First-principles data

Calculations on Si2H6(ads) → 2 SiH3(ads) on Ir(211) with 12.8 preadsorbed F atoms per nm² (in-plane cell area 1.09 nm²) with r2SCAN+rVV10//rev-vdW-DF2 (remark: not checked against measurements; the layer rearranges into a higher form than its reference, and a lower one may exist; a pose with a barely broken bond is lower; an adsorbed state may be short-lived; it may split as it lands) yield a reaction energy for separately adsorbed reactants and products of -2.03 eV.

With rev-vdW-DF2, we obtain for the elementary step *CH3I → *CH3 + *I over Sc/Si-terminated ScSi(010) (lattice parameters ordered c < a < b) (remark: not checked against measurements) a reaction energy for separately adsorbed reactants and products of -2.32 eV.

Calculations on the etch step Cl2(g) → 2 Cl (near the surface, with no covalent bond to it), with none of the surface's bonds parted (the first reaction of Cl2 near the C-C dimer bond of (*C)2(*CH)CH) on diamond(100)-(2×1) surface whose dimer atoms each carry one H (surface area of 1.01 nm² per cell) with RPBE//r2SCAN+rVV10 (remark: not checked against measurements; its electronic state is in doubt) yield a ΔE from the separated reactants to the product of 1.47 eV.

Calculations on the reaction O-InMe2* + OH → O-InMe(OH)* + Me (ligand's substitution by a radical; following O-H* + InMe3 → O-InMe2* + CH4; the grafted In is bonded to one O and one OH of the surface) on α-cristobalite SiO2(101) with a single-silanol density of 4.9 nm⁻² (in-plane supercell area of 1.63 nm²) with RPBE//r2SCAN+rVV10 (remark: not checked against measurements) yield an energy of the separated products relative to the separated reactants of -1.40 eV, an E_rxn at the preferred site among those considered (non-interacting reactants to non-interacting products) of -1.53 eV, an energy of the adsorbed products relative to the separated reactants, prior to desorption of -1.43 eV and an energy change on desorption of the product molecule (adsorbed → gas) of 0.03 eV.

Calculations on the ligand transfer F* + GaCl3 → Cl* + GaFCl2, which hands Cl to a top Li atom (originally bonded to 5 F) on LiF (100) surface (surface area of 1.18 nm² per cell) with rev-vdW-DF2//r2SCAN+rVV10 (remark: not checked against measurements; the product has a lower form) yield a net reaction energy including product desorption, relative to the separated reactants of 2.17 eV.

Calculations on O–O bond cleavage (O2* → 2 O*) on Rh(211) at a Cp precoverage of 1.7 per nm² (in-plane cell area 1.78 nm²) with r2SCAN+rVV10//rev-vdW-DF2 (remark: not checked against measurements; it may split as it lands; the search may have missed a lower arrangement of the layer; the slab's lower magnetic state isn't used) yield a reaction energy for separately adsorbed reactants and products of -2.58 eV.

Calculations on dissociation of adsorbed Ir(CH2CHCH2) into adsorbed Ir and adsorbed CH2CHCH2 on Si-terminated IrSi(011) (axes b < a < c) precovered with 15.3 Si atoms/nm² (in-plane cell area 1.57 nm²) with r2SCAN+rVV10//rev-vdW-DF2 (remark: this method puts whole depositions too far uphill; the surface itself rearranges; an adsorbed state may be short-lived; the layer is metastable) yield a reaction energy for separately adsorbed reactants and products of 0.35 eV.

Calculations on the reaction La-O + HF → La-F + H-O of one molecule with one La-O bond in La2Hf2O7 (amorphous) (one representative bond of length 2.4 Å between the attacked La (bound to 7 O) and the departing O (bound to 1 Hf and 2 La, at 100° and 106° to the bond)) with r2SCAN on r2SCAN+rVV10 geometries (remark: the same calculation in r2SCAN+rVV10 missed its lab check on reaction energies; a learned potential made the glass; other bonds change too; the search is unsure in glasses with a metal; the molecule falls apart with no barrier; the attacked bond doesn't fully break) yield a reaction energy relative to the gas-phase molecule and the pristine glass (negative = exothermic) of -1.11 eV.

Calculations on the elementary step CH2C(CH2)NCCH2* → CH2CNCCH2* + CH2* on CoSi2(110) with mixed Co/Si termination with RPBE//rev-vdW-DF2 (remark: not checked against measurements) yield a reaction energy for separately adsorbed reactants and products of -0.11 eV.

Calculations on the dissociation of adsorbed SiH3OCH3 to adsorbed CH3O and SiH3 on Si-terminated HfSi(210) (lattice constants b < c < a) with optB88-vdW//rev-vdW-DF2 (remark: not checked against measurements) yield a reaction energy for separately adsorbed reactants and products of -0.16 eV.

With rev-vdW-DF2//r2SCAN+rVV10, we obtain for the etch step (*N)2SiF2 + HF(g) + HF(g) → (*N)SiF3 + *NH + HF(g) (HF breaking the Si-N back bond, with a second HF as the proton's relay; once the site has reacted with 1 HF) on (10-10) face of beta-Si3N4 carrying 4.5 NH2 and 4.5 NH groups per square nanometer (simulation cell of 1.32 nm²) (remark: not checked against measurements) an energy of the separated products relative to the separated reactants of -0.92 eV, a ΔE (separated reactants → adsorbed products) of -1.43 eV and an energy required to desorb the volatile reaction product of 0.51 eV.

With rev-vdW-DF2, we obtain for SiBrCl(ads) → SiCl(ads) + Br(ads) on Si-terminated Mo5Si3(110) (remark: not checked against measurements) a reaction energy for separately adsorbed reactants and products of -0.46 eV.

Calculations on the reaction Si-CH3 + H2S → Si-SH + CH4 of one molecule with one Si-CH3 bond in porous OSG (SiCOH) with CH3/Si = 2/3 (Si27C18O45H54 cell) (for one 1.84 Å Si–C bond selected for low transition-state energy, attacked Si coordinated by 3 O and 1 C, leaving C by 3 H and 1 Si, at 111°, 111° and 112° to the breaking bond) with rev-vdW-DF2 on r2SCAN+rVV10 geometries (remark: the same calculation in r2SCAN+rVV10 missed its lab check on reaction energies; the glass is a bond-switching model) yield a net reaction energy (zero at infinitely separated molecule and glass, byproduct evolved as free gas, exothermic negative) of -0.61 eV.

Calculations on *TiI4 + *H → *TiI3 + *HI on the mixed Si/Ti-terminated Ti5Si3(0001) surface with optB88-vdW//rev-vdW-DF2 (remark: this method puts whole depositions too far uphill; the program warned about an electronic state) yield a reaction energy for separately adsorbed reactants and products of 1.31 eV.

Calculations on the etch step (*Ge)GeF3 + HF(g) + H2O(g) → *GeH + GeF4(g) + H2O(g) (HF breaking the last Ge-Ge back bond, with H2O as the proton's relay; once the site has reacted with 2 HF) on Ge(111), with one H on each top Ge atom (1.25 nm² cell) with rev-vdW-DF2//r2SCAN+rVV10 (remark: not checked against measurements; may include the relief of strain in an etched pit; other bonds change too) yield a ΔE (separated reactants → adsorbed products) of 0.35 eV.

With optB88-vdW//rev-vdW-DF2, we obtain for the reaction Al(C2H5)2(dmap)* → Al(C2H5)(dmap)* + C2H5* on Al-terminated Ni2Al3(10-11) (dmap: 1-dimethylamino-2-propoxide) (remark: this method puts whole depositions too far uphill) a reaction energy for separately adsorbed reactants and products of -0.63 eV.